{"compound": "ferroelectric orthorhombic HfO2", "system": "pair made of a Si atom occupying a Hf lattice site and a vacancy on the O sublattice", "method": "r2SCAN", "charge-state transition level (2+/+) referenced to the VBM [eV]": 3.21, "charge-state transition level (+/0) referenced to the VBM [eV]": 3.57, "charge-state transition level (0/-) referenced to the VBM [eV]": 3.86, "charge-state transition level (-/2-) referenced to the VBM [eV]": 4.22, "charge-state transition level (2-/3-) referenced to the VBM [eV]": 4.37, "charge-state transition level (3-/4-) referenced to the VBM [eV]": 4.43}
{"compound": "monoclinic Ca5MgTe6", "space_group": "C2/m, monoclinic", "system": "I atom occupying a Te lattice site, 4i position, fractional coordinates 0.26, 0, 0.74", "method": "HSE06", "charge-state transition level (+/0) referenced to the VBM [eV]": 2.35, "charge-state transition level (+/0) under the CBM [eV]": 0.03}
{"compound": "triclinic RuSi4P4", "space_group": "P1, triclinic", "system": "Se atom occupying a P lattice site, 1a site at (0.34, 0.23, 0.76)", "method": "HSE06", "charge-state transition level (+/-) referenced to the VBM [eV]": 1.87, "charge-state transition level (+/-) under the CBM [eV]": 0.37}
{"compound": "monoclinic Sr3W2O9", "space_group": "C2/c, monoclinic", "system": "vanadium atom occupying a W lattice site", "method": "r²SCAN with HSE06 band edges", "remark": "further charges may be stable", "charge-state transition level (-/2-) referenced to the VBM [eV]": 3.71, "charge-state transition level (-/2-) under the CBM [eV]": 0.58}
{"compound": "trigonal Ca3SeS2", "space_group": "P-3m1, trigonal", "system": "N atom occupying a Se lattice site", "method": "HSE06", "charge-state transition level (+/0) referenced to the VBM [eV]": 0.52, "charge-state transition level (+/0) under the CBM [eV]": 2.59, "charge-state transition level (0/-) referenced to the VBM [eV]": 1.21, "charge-state transition level (0/-) under the CBM [eV]": 1.90}
{"compound": "monoclinic ZrO2", "space_group": "P21/c", "system": "N on O's site next to interstitial F", "method": "PBE0", "remark": "N_O–F_i(+4) can rearrange into a lower defect; the host may rearrange around N_O–F_i(+4); N_O–F_i(+3) can rearrange into a lower defect; the host may rearrange around N_O–F_i(+3); N_O–F_i can rearrange into a lower defect", "charge-state transition level (4+/3+) referenced to the VBM [eV]": 1.30}
{"compound": "Bi2PdZrO6", "space_group": "C2", "system": "interstitial O", "method": "HSE06", "remark": "further charges may be stable", "charge-state transition level (0/-) referenced to the VBM [eV]": 0.50, "charge-state transition level (0/-) under the CBM [eV]": 2.12, "charge-state transition level (-/2-) referenced to the VBM [eV]": 0.80, "charge-state transition level (-/2-) under the CBM [eV]": 1.82}
{"compound": "monoclinic Bi14O16(SeO4)5", "space_group": "C2, monoclinic", "system": "O self-interstitial", "method": "DD-RSH-CAM", "charge-state transition level (+/0) referenced to the VBM [eV]": 1.79, "charge-state transition level (+/0) under the CBM [eV]": 2.95, "charge-state transition level (0/2-) referenced to the VBM [eV]": 2.29, "charge-state transition level (0/2-) under the CBM [eV]": 2.45}